unsupported 6-cation-layer Hf0.5Zr0.5O2 (100) slab cleaved from the monoclinic P21/c phase, hafnium and zirconium occupying alternate planes, 2 H2O added to each face of the 27 Å² cell
functional: r²SCAN+rVV10
remark: not checked against measurements
effective coordination number (ECN) in cation layer 1 from the surface, top and bottom averaged: 6.6
effective coordination number (ECN) in cation layer 2 from the surface, top and bottom averaged: 6.7
effective coordination number (ECN) in cation layer 3 from the surface, top and bottom averaged: 6.8

slab model of the orthorhombic Pca21 HfO2 (001) surface (free-standing, 6 cation layers), polar c direction, ε∥ = +1.5% (biaxial), both faces bare, their signs taken from the polarization as cut
functional: r²SCAN+rVV10
remark: not checked against measurements; the film left that phase as it relaxed, and what it became depends on the search
effective coordination number (ECoN) of cation layer 1 from the positive polar face: 4.9
effective coordination number (ECoN) of cation layer 2 from the positive polar face: 6.4
effective coordination number (ECoN) of cation layer 3 from the positive polar face: 6.6
effective coordination number (ECoN) of cation layer 4 from the positive polar face: 6.6
effective coordination number (ECoN) of cation layer 5 from the positive polar face: 6.4
effective coordination number (ECoN) of cation layer 6 from the positive polar face: 4.9

a free-standing (100) film of 6 cation layers cut from brookite (Pbca) TiO2, indexed on a 9.2 × 5.4 × 5.1 Å cell, with 1 × (3 O replaced by 2 N) on each face per 28 Å² cell
functional: r²SCAN+rVV10
remark: not checked against measurements
effective coordination number (ECN) in cation layer 1 from the surface, top and bottom averaged: 4.0
effective coordination number (ECN) in cation layer 2 from the surface, top and bottom averaged: 5.7
effective coordination number (ECN) in cation layer 3 from the surface, top and bottom averaged: 5.65

freestanding AlN thin film with (100) surfaces and 12 cation layers derived from the Fm-3m rocksalt structure, pristine surface
functional: r²SCAN+rVV10
remark: not checked against measurements
effective coordination number (ECN) in cation layer 1 from the surface, top and bottom averaged: 5.0
effective coordination number (ECN) in cation layer 2 from the surface, top and bottom averaged: 6.0
effective coordination number (ECN) in cation layer 3 from the surface, top and bottom averaged: 6.0
effective coordination number (ECN) in cation layer 4 from the surface, top and bottom averaged: 6.0
effective coordination number (ECN) in cation layer 5 from the surface, top and bottom averaged: 6.0
effective coordination number (ECN) in cation layer 6 from the surface, top and bottom averaged: 6.0

slab model of the orthorhombic Pca21 ZrO2 (100) surface (free-standing, 6 cation layers), polar along c, each face carrying 1 H2O per 26 Å² surface cell
functional: r²SCAN+rVV10
remark: not checked against measurements
effective coordination number (ECN) in cation layer 1 from the surface, top and bottom averaged: 6.1
effective coordination number (ECN) in cation layer 2 from the surface, top and bottom averaged: 6.6
effective coordination number (ECN) in cation layer 3 from the surface, top and bottom averaged: 6.7

freestanding (0001)-oriented film of wurtzite ZnO (P63mc, 2 cation layers thick), bare, faces named by its polarization as cut
functional: r²SCAN+rVV10
remark: not checked against measurements; the film left that phase as it relaxed, and what it became depends on the search
effective coordination number (ECoN) of cation layer 1 from the positive polar face: 3.1
effective coordination number (ECoN) of cation layer 2 from the positive polar face: 3.1

freestanding (0001)-oriented film of wurtzite GaN (P63mc, 3 cation layers thick), 2×2 cell, with 1 × (N³⁻ added on the positive face and N³⁻ taken off on the negative face) per 35 Å² cell
functional: r²SCAN+rVV10
remark: not checked against measurements
effective coordination number (ECoN) of cation layer 1 from the positive polar face: 3.7
effective coordination number (ECoN) of cation layer 2 from the positive polar face: 3.9
effective coordination number (ECoN) of cation layer 3 from the positive polar face: 3.1

a free-standing (11-20) film of 6 cation layers cut from α (corundum, R-3c) Al2O3, indexed on a 4.8 × 4.8 × 13.0 Å cell, with 5 H2O taken up on each face per 36 Å² cell
functional: r²SCAN+rVV10
remark: not checked against measurements
effective coordination number (ECN) in cation layer 1 from the surface, top and bottom averaged: 5.8
effective coordination number (ECN) in cation layer 2 from the surface, top and bottom averaged: 5.8
effective coordination number (ECN) in cation layer 3 from the surface, top and bottom averaged: 5.8

freestanding GeO2 thin film with (001) surfaces and 3 cation layers derived from the orthorhombic α-PbO2-type structure (Pbcn), indexed with a = 4.3 Å, b = 5.3 Å, c = 4.8 Å, no adsorbates
functional: r²SCAN+rVV10
remark: not checked against measurements; it may have no barrier to the lower form; only metastable
effective coordination number (ECN) in cation layer 1 from the surface, top and bottom averaged: 4.0
effective coordination number (ECN) in cation layer 2 from the surface, top and bottom averaged: 6.0

a free-standing (01-11) film of 4 cation layers cut from hexagonal (P-3m1) La2O3, indexed on a 3.9 × 3.9 × 6.1 Å cell, bare
functional: r²SCAN+rVV10
remark: not checked against measurements
effective coordination number (ECN) in cation layer 1 from the surface, top and bottom averaged: 5.0
effective coordination number (ECN) in cation layer 2 from the surface, top and bottom averaged: 5.9

substrate-free alpha-Ga2O3 film (R-3c corundum) with (0001) orientation and 6 layers of cations, indexed with a = 5.0 Å, b = 5.0 Å, c = 13.4 Å, no adsorbates
functional: r²SCAN+rVV10
remark: not checked against measurements
effective coordination number (ECN) in cation layer 1 from the surface, top and bottom averaged: 4.3
effective coordination number (ECN) in cation layer 2 from the surface, top and bottom averaged: 5.9
effective coordination number (ECN) in cation layer 3 from the surface, top and bottom averaged: 5.7

unsupported (110) slab of rutile SnO2 (space group P42/mnm) containing 4 cation layers, cell: 2×1, cell area: 43 Å², HCl uptake: 2 per face per cell
functional: r²SCAN+rVV10
remark: not checked against measurements
effective coordination number (ECN) in cation layer 1 from the surface, top and bottom averaged: 5.9
effective coordination number (ECN) in cation layer 2 from the surface, top and bottom averaged: 6.0